Computed values

Calculations on a scandium–vacancy defect pair (ScSi–VC) in 4H-SiC (most stable configuration of each charge state) with r²SCAN (remark: not checked against measurements) yield a lowest eigenvalue of the elastic dipole tensor in charge state 0 (positive for lattice expansion) of 0.5 eV, a P2 (q = 0), elastic dipole tensor eigenvalue with P1 ≤ P2 ≤ P3 (positive for expansion) of 7.9 eV and a largest principal value of the elastic dipole tensor in charge state 0 (positive for lattice expansion) of 12.7 eV. With DLPNO-CCSD(T)/CBS//B3LYP-D4 plus ωB97M-V/SMD solvation, we obtain for the Si–N bond-breaking reaction between HF and Si(NH2)2(OH)-NHSiH3 (silicon nitride in the cluster approximation) under aqueous conditions (2 additional explicit water molecules, 1 M etchant, associative pathway, not the lowest path found) (remark: this method missed its lab check; ωB97M-V's Si-N barriers are far below those from measured etch rates) a Gibbs energy of activation at 25 °C taken as the largest increase from the reactants or any preceding minimum of 76.3 kJ/mol. Calculations on an added chlorine atom in amorphous W36Si14N50 (mean over sampled cells, zero-point vibrations neglected) with RPBE on rescaled r2SCAN geometries (remark: not checked against measurements; a cell of the glass isn't fully settled; a site's energy may be too low, if the glass itself settled; a most stable site has a host atom moved to another place, and a lower one may have been missed; a learned potential made the glass) yield a ΔE_sol per atom from Cl2(g) at the lowest-energy site of -0.50 eV. With LC-ωPBE-D3(BJ)/SMD//B3LYP-D4 with no outer waters, we obtain for [WO2F2(OH)2]²⁻(aq) + H⁺(aq) + e⁻ ⇌ [WOF2(OH)3]²⁻(aq) (remark: the same calculation in ωB97M-V/SMD missed its lab check; the method's mean absolute error on like measurements is 0.44 V) a standard-state reduction potential referenced to SHE of -0.42 V. With a mean-field microkinetic model on r2SCAN+rVV10//rev-vdW-DF2 (worse than guessing on published processes), we obtain for thermal ALD of TiSi2 on Si-terminated C49-TiSi2(021) (axes a < c < b) from Ti(N(CH3)2)2Cl2, then SiH2I2 (doses: 10 Pa for 2 s then 100 Pa for 10 s, with 5 s purges) (remark: this model missed its lab check; growth from the precursor alone may be false; the model has no sink for the precursor's carbon, so any that stays limits growth; some by-products' volatility is assumed; no growth of TiSi2, with solid Si3N4 favoured; that may be false, as this functional puts deposition too far uphill; the precursor alone deposits more if its residues can form a compound) a net growth per cycle of silicon at a deposition temperature of 400 °C of 0.26 atoms/nm² and a net growth per cycle of titanium at a deposition temperature of 400 °C of 0.13 atoms/nm². With r2SCAN+rVV10 on r2SCAN geometries, we obtain for one impact of a neutral 50 eV Ne atom on bare Si(100), with buckled dimers (p(2×2)) (incident along the normal, aimed at a point 0.1 Å from the highest Si atom, on a line that passes 0.10 Å from Si at the top and 1.82 Å from Si 1.4 Å below the top, slab at 0 K) (remark: not checked against measurements; the pseudopotentials make the closest collision's repulsion too low; the slab is thin for this impact; not converged with the k-mesh; one trajectory, not a mean) a lasting change in total energy on going from the undisturbed target and free incident particle to the relaxed target plus any departed particles at rest of 9.46 eV. Calculations on a Ga atom (bonded to 4 O; 3.44 Å from the defect) at an O vacancy with one H 2.2 Å away (charge -1; as H on metal; the missing O was bonded to 1 Ga and 3 Zn; the metals nearest to the vacant site are Zn at 1.5 Å, Zn at 1.9 Å, Zn at 2.1 Å, Ga at 2.3 Å and Ga at 3.4 Å) in amorphous gallium-zinc oxide (1:1 Ga:Zn) with HSE06 on r2SCAN geometries (remark: such values missed their lab check; a learned potential made the glass; the structure isn't a minimum in HSE06; metals trap two of the electrons) yield a ⁷¹Ga C_Q of 17.6 MHz. Calculations on V_O defect in amorphous InGaZnO4 generated with a cooling rate of 3 K/ps (sample of 31 electron-trapping sites, Fermi energy at the conduction band edge) with HSE06 (relaxed in HSE06) (remark: a learned potential made the glass; not checked against measurements) yield a share of sites most stable in charge state +2 of 65 % and a share of sites most stable in charge state 0 of 35 %.